Simulation summary

[HSE06 on r2SCAN geometries] a-InGaZnO4 cooled at a rate of 270 × 10¹² K/s, O atom (bonded to 1 Ga and 2 Zn; 2.89 Å from the defect) at an O vacancy (charge 0; the missing O was bonded to 1 Ga and 2 Zn; nearest metals Ga at 1.5 Å, Zn at 1.7 Å, Zn at 1.9 Å, Ga at 2.7 Å and Ga at 2.7 Å) (remark: such values missed their lab check; a learned potential made the glass; includes a lasting rearrangement of the glass): oxygen-17 quadrupolar coupling C_Q = 6.04 MHz